Calculated properties

| Compound | Symmetry | System | Theory | Atomic volume [Å³ per atom] |
|---|---|---|---|---|
| ScAlTe3 | #11 | - | r²SCAN | 33.3 |
| Na4RaP2 | #166 | uniaxial strain ∥ [1-100]: -3% | r2SCAN+D3(BJ)+SOC | 25.1 |
| Al5As3Se3 | #25 | - | MS1 | 24.5 |
| In2GaAlTe4 | #5 | - | PET-MAD-S 1.6 (machine-learned potential) | 33.6 |